Computed values

transition-state theory on rev-vdW-DF2//r2SCAN+rVV10 run on methyl-terminated amorphous SiO₂ with residual OH (2.8 Si-CH₃ and 1.4 OH per nm²), a model of SiOCH, reaction O-[C4H12NSi]* + Ta(NMe2)5 → O-Ta(NMe2)4* + [C4H12NSi]NMe2 (Ta(NMe2)5 = pentakis(dimethylamido)tantalum) at a full inhibitor layer of bis(dimethylamino)dimethylsilane (bound by SiMe2(NMe2)2 + H* → SiC4H12N* + C2H7N; 0.7 per nm²), 1.45 nm² cell, gas at 10 Pa (remark: not checked against measurements; a higher saddle may lie on the way; from a constrained structure, not a true saddle; one patch of a glass that a learned potential made; the slab may have a lower form; with estimated vibrations) finished: log10 of the net rate per site in s⁻¹, ignoring competing reactions (150 °C) = -31.1, log10 of the net rate per site in s⁻¹, ignoring competing reactions (250 °C) = -25.6, log10 of the net rate per site in s⁻¹, ignoring competing reactions (350 °C) = -21.8